DFT results

According to r2SCAN+rVV10, a cubic ZnS (100)/Sr4P2O (001) junction has an ideal work of separation (W_sep) of 1.27 J/m², a minimum interfacial distance of 2.26 angstrom and an interfacial dipole energy of 1.33 eV. At the r2SCAN+rVV10 level, a Nb (110)/NiMnSb (110) junction shows an ideal work of separation (W_sep) of 3.33 J/m², a minimum interfacial distance of 2.58 angstrom and a contact potential difference (CPD) of 0.0623 eV. According to r2SCAN+rVV10, Pnna BiTaO4(010) on Pnma LaBO3(011) has an ideal work of separation (W_sep) of 1.62 J/m², a minimum interfacial distance of 2.40 angstrom and an interfacial dipole energy of 0.540 eV. According to r2SCAN+rVV10, a GeAsSe (001)/CdP2 (010) junction has an ideal work of separation (W_sep) of 0.336 J/m², a minimum interfacial distance of 2.90 angstrom and an interfacial dipole energy of -0.281 eV. At the r2SCAN+rVV10 level, P-3m1 La2O2S(01-11) on P4/nmm NdSF(001) shows an ideal work of separation (W_sep) of 1.03 J/m², a minimum interfacial distance of 2.38 angstrom and an interfacial dipole energy of -1.53 eV. At the r2SCAN+rVV10 level, P21/m NbSe3(001) on Fddd Sc2Te3(001) (remark: this method failed a lab check: work of separation) shows an ideal work of separation (W_sep) of 0.449 J/m². At the r2SCAN+rVV10 level, P63/mmc MoS2(0001) on P212121 BaSiO3(001) shows an ideal work of separation (W_sep) of 0.341 J/m², a minimum interfacial distance of 3.08 angstrom and an interfacial dipole energy of 0.512 eV. According to r2SCAN+rVV10, a Rb2TeCl6 (111)/Sb2TeSe2 (0001) junction has an ideal work of separation (W_sep) of 0.226 J/m² and a minimum interfacial distance of 3.67 angstrom. At the r2SCAN+rVV10 level, P-3c1 Mg4Ta2O9(0001) on P63mc MgTe(10-10) shows an ideal work of separation (W_sep) of 1.07 J/m², a minimum interfacial distance of 2.06 angstrom and an interfacial dipole energy of -3.23 eV. According to r2SCAN+rVV10, an Ag (111)/HfGe2 (021) junction has an ideal work of separation (W_sep) of 1.74 J/m², a minimum interfacial distance of 2.52 angstrom and a contact potential difference (CPD) of -0.124 eV. According to r2SCAN+rVV10, Cmcm AgCuS(010) on R-3m NaYS2(10-14) has an ideal work of separation (W_sep) of 0.465 J/m², a minimum interfacial distance of 2.83 angstrom and an interfacial dipole energy of -0.181 eV. At the r2SCAN+rVV10 level, a Ti5Si4 (100)/PtSe2 (0001) junction shows an ideal work of separation (W_sep) of 1.68 J/m², a minimum interfacial distance of 2.31 angstrom and a contact potential difference (CPD) of -1.05 eV. At the r2SCAN+rVV10 level, an InS (101)/CuAlS2 (101) junction, coincidence cell 2 shows an ideal work of separation (W_sep) of 0.517 J/m², a minimum interfacial distance of 2.29 angstrom and an interfacial dipole energy of -0.462 eV. According to r2SCAN+rVV10, a TiSi2 (010) (Cmcm)/BeS (110) junction (remark: this method failed a lab check: work of separation) has an ideal work of separation (W_sep) of 1.07 J/m². At the r2SCAN+rVV10 level, a TaB (001)/MgO (100) junction (remark: this method failed a lab check: work of separation) shows an ideal work of separation (W_sep) of 0.991 J/m². At the r2SCAN+rVV10 level, a NdZn (110)/InSe (0001) (P-6m2) junction (remark: this method failed a lab check: work of separation) shows an ideal work of separation (W_sep) of 1.42 J/m². According to r2SCAN+rVV10, a PtSi (100)/MoSi2 (101) junction, coincidence cell 4 has an ideal work of separation (W_sep) of 3.05 J/m², a minimum interfacial distance of 2.35 angstrom and a contact potential difference (CPD) of -0.0668 eV. According to r2SCAN+rVV10, a CaNb2O6 (100)/CaF2 (110) junction has an ideal work of separation (W_sep) of 1.21 J/m², a minimum interfacial distance of 2.19 angstrom and an interfacial dipole energy of -1.74 eV. At the r2SCAN+rVV10 level, a SrMg (100)/Ti3InN (100) junction shows an ideal work of separation (W_sep) of 1.96 J/m², a minimum interfacial distance of 2.10 angstrom and a contact potential difference (CPD) of -0.214 eV. At the r2SCAN+rVV10 level, a HfSe3 (101)/trigonal La2O3 (01-11) junction shows an ideal work of separation (W_sep) of 0.778 J/m², a minimum interfacial distance of 1.94 angstrom and an interfacial dipole energy of 1.53 eV. At the r2SCAN+rVV10 level, an YCuS2 (100)/MgF2 (110) junction shows an ideal work of separation (W_sep) of 1.12 J/m², a minimum interfacial distance of 2.31 angstrom and an interfacial dipole energy of 0.146 eV. At the r2SCAN+rVV10 level, SnO (001) covered by Sn (100) (remark: this method failed a lab check: a work of adhesion's change between two substrates) shows a separation work of 0.370 J/m², a work of adhesion (capped at twice the metal surface energy) of 0.365 J/m² and an equilibrium contact angle of 113 deg. According to r2SCAN+rVV10, Cc Cu2SnS3(010) on F-43m GaAs(110) has an ideal work of separation (W_sep) of 1.49 J/m², a minimum interfacial distance of 2.35 angstrom and an interfacial dipole energy of 0.529 eV. According to r2SCAN+rVV10, a ZnO (11-20)/InGa3N4 (010) [wurtzite (11-20)] junction has an ideal work of separation (W_sep) of 3.18 J/m², a minimum interfacial distance of 1.94 angstrom and an interfacial dipole energy of 0.0629 eV. According to r2SCAN+rVV10, a Na3P (0001)/BaSnO3 (100) junction has an ideal work of separation (W_sep) of 1.79 J/m², a minimum interfacial distance of 2.28 angstrom and an interfacial dipole energy of -1.90 eV. At the r2SCAN+rVV10 level, a ZrMo2O8 (001)/CuInS2 (110) junction shows an ideal work of separation (W_sep) of 0.584 J/m², a minimum interfacial distance of 2.21 angstrom and an interfacial dipole energy of 0.00482 eV. At the r2SCAN+rVV10 level, a Fe (100)/HfPdSn (100) junction (remark: this method failed a lab check: work of separation) shows an ideal work of separation (W_sep) of 2.42 J/m². At the r2SCAN+rVV10 level, a RuO2 (110)/LaTe (100) junction shows an ideal work of separation (W_sep) of 3.39 J/m², a minimum interfacial distance of 2.35 angstrom and a contact potential difference (CPD) of 2.78 eV. At the r2SCAN+rVV10 level, a SrO (100)/Sr3BiN (110) junction, coincidence cell 2 shows an ideal work of separation (W_sep) of 0.522 J/m², a minimum interfacial distance of 2.53 angstrom and an interfacial dipole energy of -0.505 eV. According to r2SCAN+rVV10, Fm-3m K2Se(110) on P-4m2 CdZnTe2(100) [zincblende (110)] has an ideal work of separation (W_sep) of 0.499 J/m², a minimum interfacial distance of 2.64 angstrom and an interfacial dipole energy of -1.84 eV. According to r2SCAN+rVV10, P6/mmm NdGa2(10-12) on P6/mmm LaGa2(10-12), fit 3 has an ideal work of separation (W_sep) of 2.97 J/m², a minimum interfacial distance of 2.48 angstrom and a contact potential difference (CPD) of -1.33 eV. At the r2SCAN+rVV10 level, a LiI (110)/CsS (101) junction, coincidence cell 2 shows an ideal work of separation (W_sep) of 0.484 J/m², a minimum interfacial distance of 2.35 angstrom and an interfacial dipole energy of 2.67 eV.